DFT results

At the DFT (r2SCAN) level, the (10-10) facet of Al3Ga2RuSc3 (P-62m, No. 189) (22.9 Å thin film) shows a surface formation energy of 1.68 J m-2.